Calculated properties

We ran RPBE//rev-vdW-DF2 on HfI4 on Si-terminated HfSi(210) (b < c < a setting) (remark: the same calculation in rev-vdW-DF2 missed its lab check) and found that its adsorption energy, with more negative values meaning stronger binding is -1.46 eV and its E_form (ref. Hf(s), HI(g), H2(g)) is -6.42 eV. When Al(N(CH3)2)3 adsorbed on Al/Ni-terminated NiAl(110) precovered with 12.2 Al per nm² (1.64 nm² cell) is calculated with r2SCAN+rVV10//rev-vdW-DF2 (remark: the same calculation in rev-vdW-DF2 missed its lab check on clean surfaces), the adsorption energy, with more negative values meaning stronger binding is -2.70 eV and the coverage-induced change in adsorption energy from the clean surface (positive if weaker) is 0.06 eV. When atomic N adsorbed on bare Au(111) (coverage 0.86 per nm²) is calculated with RPBE (remark: the same calculation in r2SCAN+rVV10 missed its lab check; the real surface's reconstruction is left out), the Ead (negative values indicate attraction to the surface) is -2.34 eV and the energy of adsorption from half an isolated N2 molecule is 2.73 eV. When atomic chlorine adsorbed on the Si-terminated (10-12) surface of NbSi2 with 16.3 preadsorbed fluorine atoms per nm² (1.53 nm² cell) is calculated with r2SCAN+rVV10//rev-vdW-DF2 (remark: the same calculation in rev-vdW-DF2 missed its lab check on clean surfaces; the surface itself rearranges; the layer has a lower arrangement that the search missed; may include a further rebuilding of the surface), the adsorption energy, with more negative values meaning stronger binding is -2.73 eV. When N2 adsorbed on Ir(111) precovered with 2.5 Me-amd per nm² (1.61 nm² cell, Me-amd: N,N'-dimethylacetamidinate) is calculated with optB88-vdW//rev-vdW-DF2 (remark: the same calculation in rev-vdW-DF2 missed its lab check on clean surfaces), the adsorption energy, with more negative values meaning stronger binding is -0.62 eV. When the Ni(PF3)4/NiSi(111) adsorption system (Ni/Si-terminated, 7.8 Ni/nm² preadsorbed) (1.54 nm² cell) is calculated with rev-vdW-DF2 (remark: this method missed its lab check on clean surfaces; an adsorbed state may be short-lived), the adsorption energy, with more negative values meaning stronger binding is -0.75 eV. We ran RPBE//rev-vdW-DF2 on Al(CH3CH(CH2)CH3)3 adsorbed on Al/Cu-terminated θ-CuAl2(101) (remark: the same calculation in rev-vdW-DF2 missed its lab check; some starts fell apart, so it may be short-lived) and found that its adsorption energy, with more negative values meaning stronger binding is 0.48 eV and its E_form (ref. Al(s), CH4(g), H2(g)) is 10.13 eV. We ran RPBE//rev-vdW-DF2 on RuCl4 on CH3-precovered Ru(0001) (5.9 CH3/nm²) (1.02 nm² cell) (remark: the same calculation in rev-vdW-DF2 missed its lab check on clean surfaces) and found that its adsorption energy, with more negative values meaning stronger binding is -1.91 eV. We ran ωB97M-V//r2SCAN+rVV10 on ClF3 adsorbed on GaN(0001), with OH on three in four of the top Ga atoms and H2O on the rest (coverage 0.95 per nm², intact) (remark: not checked against measurements; the slab has an unscreened polarization field; the surface is metastable, as it has a lower form; at best metastable, as a reacted form is lower in r2SCAN+rVV10) and found that its Ead (negative values indicate attraction to the surface) is -0.57 eV. When SiH3N(CH3)2 on C6H6-precovered (1.8 nm⁻²) Si-terminated tetragonal MoSi2(112) (1.65 nm² cell) is calculated with optB88-vdW//rev-vdW-DF2 (remark: the same calculation in rev-vdW-DF2 missed its lab check on clean surfaces; an adsorbed state may be short-lived), the adsorption energy, with more negative values meaning stronger binding is -0.87 eV. We ran RPBE//rev-vdW-DF2 on the CoCl2/CoAl(110) adsorption system (Al/Co-terminated, 6.6 CH3/nm² preadsorbed) (0.91 nm² cell) (remark: the same calculation in rev-vdW-DF2 missed its lab check on clean surfaces; the layer rearranges into a higher form than its reference, and a lower one may exist) and found that its adsorption energy, with more negative values meaning stronger binding is -0.65 eV. We ran HSE06-D3//r2SCAN+rVV10 on Ti(NMe2)4 adsorbed on bare GaAs(110) (coverage 0.74 per nm², intact) (remark: the same calculation in r2SCAN+rVV10 missed its lab check) and found that its Ead (negative values indicate attraction to the surface) is -1.76 eV. When Rh(EtCp)(CO)2 adsorbed on Rh(111) precovered with 5.7 NH per nm² (1.57 nm² cell) is calculated with optB88-vdW//rev-vdW-DF2 (remark: the same calculation in rev-vdW-DF2 missed its lab check on clean surfaces), the adsorption energy, with more negative values meaning stronger binding is -2.54 eV. We ran RPBE//rev-vdW-DF2 on molybdenum acetylacetonate Mo(acac)3 on molybdenum (110) precovered with hydrogen at 9.1 atoms/nm² (1.75 nm² cell, acac: acetylacetonate) (remark: the same calculation in rev-vdW-DF2 missed its lab check on clean surfaces) and found that its adsorption energy, with more negative values meaning stronger binding is -0.61 eV and its coverage-induced change in adsorption energy from the clean surface (positive if weaker) is 1.38 eV. We ran RPBE//rev-vdW-DF2 on Ti(N(CH3)2)2Cl2 adsorbed on Al-terminated γ-TiAl(110) precovered with 3.7 CH3CH(CH2)CH3 per nm² (1.37 nm² cell) (remark: the same calculation in rev-vdW-DF2 missed its lab check on clean surfaces; the surface itself rearranges; may include a further rebuilding of the surface) and found that its adsorption energy, with more negative values meaning stronger binding is 0.25 eV. We ran r2SCAN+rVV10//rev-vdW-DF2 on the AlH(CH3)2/RhAl(110) adsorption system (Al/Rh-terminated, 3.0 PF3/nm² preadsorbed) (1.01 nm² cell) (remark: the same calculation in rev-vdW-DF2 missed its lab check on clean surfaces) and found that its adsorption energy, with more negative values meaning stronger binding is -2.52 eV. We ran r2SCAN+rVV10//rev-vdW-DF2 on TiF4/C54-TiSi2(111) (Si termination, Cl precoverage 10.3 nm⁻²) (1.36 nm² cell) (remark: the same calculation in rev-vdW-DF2 missed its lab check on clean surfaces; the surface itself rearranges; the layer rearranges into a lower form than its reference; may include a further rebuilding of the surface) and found that its adsorption energy, with more negative values meaning stronger binding is -0.44 eV and its coverage-induced change in adsorption energy from the clean surface (positive if weaker) is -0.16 eV. We ran rev-vdW-DF2//r2SCAN+rVV10 on adsorbed ZrCl4 on Si(111):OH with every surface Si site bearing one OH (coverage 0.87 per nm², intact) (remark: not checked against measurements; an idealized termination; at best metastable, as a reacted form is lower in r2SCAN+rVV10) and found that its Ead (negative values indicate attraction to the surface) is -0.96 eV. We ran r2SCAN+rVV10 on SiH3(NMe2) adsorbed on graphite(0001) (coverage 0.77 per nm², intact) (remark: not checked against measurements) and found that its Ead (negative values indicate attraction to the surface) is -0.51 eV. When SiH3(NMe2) adsorbed on α-cristobalite SiO2(101) with 4.9 NH2 per nm² (coverage 0.61 per nm², intact) is calculated with HSE06-D3//r2SCAN+rVV10 (remark: not checked against measurements; the surface is metastable, as it has a lower form), the Ead (negative values indicate attraction to the surface) is -0.58 eV. We ran RPBE-D3//r2SCAN+rVV10 on HNMe2 adsorbed on bare monoclinic ZrO2(001) (coverage 0.93 per nm², intact) (remark: the surface is metastable, as it has a lower form) and found that its Ead (negative values indicate attraction to the surface) is -1.33 eV. When O3 on the bare NiO(100) surface (coverage 0.73 per nm², intact) is calculated with HSE06-D3//r2SCAN+rVV10 (remark: not checked against measurements; the gap nearly closes, so it's sensitive to the cell and method; no Hubbard U), the Ead (negative values indicate attraction to the surface) is -0.98 eV. When ZnEt2 adsorbed on AlN(0001), with three F for every four top Al atoms (coverage 1.00 per nm², intact) is calculated with r2SCAN+rVV10 (remark: not checked against measurements; the slab has an unscreened polarization field; at best metastable, as a reacted form is lower in r2SCAN+rVV10; a bond of the surface opens), the Ead (negative values indicate attraction to the surface) is -2.56 eV. We ran ωB97M-V//r2SCAN+rVV10 on B2H6 on the bare Cu2O(111) surface (coverage 0.81 per nm², intact) (remark: not checked against measurements; at best metastable, as a reacted form is lower in r2SCAN+rVV10) and found that its Ead (negative values indicate attraction to the surface) is -0.85 eV.